We ran PW91 on the (110) face of chalcopyrite CuGaSe<sub>2</sub> (4.0 Å thick) and found that its electron affinity (EA) is 3.53 eV. In the lab, CuGaSe2 (I-42d) shows an electron affinity of 4 eV.
We ran PBEsol on the (10-10) face of Pb<sub>6</sub>S<sub>5</sub>Se (P-3m1) (7.3 Å thick) and found that its electron affinity (EA) is 4.22 eV.
We ran LDA on the (100) face of HInO<sub>2</sub> (Pmn2<sub>1</sub>) (9.8 Å thick) and found that its electron affinity (EA) is 4.98 eV.
When a two-dimensional crystal of BiSbSTe<sub>2</sub> (R3m) (3-layer stack) is calculated with PBE+D3 (remark: doubtful), the electron affinity (EA) is 4.14 eV.
When a two-dimensional crystal of WAsBr (P6<sub>3</sub>mc) (thickness 1 layer) is calculated with rev-vdW-DF2 (remark: doubtful), the electron affinity (EA) is 5.28 eV.
We ran PBE+D3(BJ) on a two-dimensional crystal of HfSSe (P3m1) (3-layer stack) and found that its electron affinity (EA) is 5.09 eV.
We ran PBE on the (11-20) face of ordered Sn<sub>0.25</sub>Si<sub>0.25</sub>Ge<sub>0.5</sub> (R3m) (8.3 Å thick hydrogen-passivated film) and found that its electron affinity (EA) is 3.63 eV.
We ran PBEsol on the (010) surface of GeSiO4 (Cmmm) (6.2 Å film) and found that its electron affinity (EA) is 5.86 eV.
When a sheet of GeSb2Te4 (R3m) (2 layers) is calculated with optB88-vdW (remark: doubtful), the electron affinity (EA) is 5.20 eV.
When the (10-10) face of 2H-SiC (8.0 Å thick hydrogen-passivated film) is calculated with LDA, the electron affinity (EA) is 2.02 eV.
When a tellurium dopant on a sulfur site (TeS) in a sheet of Hf<sub>3</sub>Se<sub>5</sub>S (1 of 4 replaced) is calculated with r2SCAN, the electron affinity (EA) is 4.95 eV.
We ran optB88-vdW on a two-dimensional crystal of Janus PtSSe (3-layer stack) (remark: doubtful) and found that its electron affinity (EA) is 5.73 eV.
We ran PBE on a sheet of BiSbSeTe2 (remark: doubtful) and found that its electron affinity (EA) is 4.12 eV.
We ran LDA on the (110) face of ZnO (F-43m) (4.9 Å thick) and found that its electron affinity (EA) is 4.82 eV. Experimentally, ZnO (phase not stated) has an electron affinity of 4.1 eV (from conduction band level relative to vacuum).
We ran PBE on a 2D slab of GeBiSbTe4 (No. 160) (1 layer) (remark: doubtful) and found that its electron affinity (EA) is 4.87 eV.
We ran PBEsol on the (100) surface of Cd2Hg2ZnS5 (Imm2) (4.1 Å film) and found that its electron affinity (EA) is 4.02 eV.
We ran PBE+D3(BJ) on a two-dimensional crystal of SiSSe (P3m1) (thickness 1 layer) (remark: doubtful) and found that its electron affinity (EA) is 5.26 eV.
We ran HSE06@PBE on a two-dimensional crystal of GeP (C2/m) (2-layer stack) and found that its electron affinity (EA) is 3.90 eV.
We ran HSE06 on the (11-20) surface of Al4P2AsSb (R3m) (10.1 Å film) and found that its electron affinity (EA) is 4.35 eV.
When a sheet of In2SeS (under -1.2% of biaxial strain in its plane) is calculated with r2SCAN+rVV10 (remark: doubtful), the electron affinity (EA) is 4.17 eV.
We ran PBEsol on the (100) face of rutile TiO<sub>2</sub> (13.8 Å thick) and found that its electron affinity (EA) is 5.45 eV. In experiments on TiO2 (rutile, P42/mnm), the electron affinity is 3.9 eV (approximate).
When the (100) face of θ-Al<sub>2</sub>O<sub>3</sub> (C2/m) (5.7 Å thick) is calculated with PBE, the electron affinity (EA) is 2.73 eV. Measurements on Al2O3 (phase not stated) find an electron affinity of 1.92 eV.
We ran optB88-vdW on a two-dimensional crystal of ordered WS<sub>1.5</sub>Te<sub>0.5</sub> (Pmn2<sub>1</sub>) (2-layer stack) (remark: doubtful) and found that its electron affinity (EA) is 5.31 eV.
When the (11-20) face of ordered CdS<sub>0.5</sub>Se<sub>0.5</sub> (P3m1) (8.6 Å thick) is calculated with PBE, the electron affinity (EA) is 4.29 eV.